RPBE//rev-vdW-DF2 predicts that the reaction CH3CO* + O* → CH2CO* + OH* on Co(0001) has an activation barrier with respect to the separately adsorbed reactants of 1.28 eV. r²SCAN+SOC gives A15 Nb3Si (No. 223) (r2SCAN structure) (remark: the lattice has imaginary phonons at 295 K in one or more functionals) a ballistic conductance per unit area across the (001) plane of 0.729 ×10¹⁵ S/m², a ballistic conductance per unit area across the (110) plane of 0.783 ×10¹⁵ S/m² and a ballistic conductance per unit area across the (111) plane of 0.803 ×10¹⁵ S/m².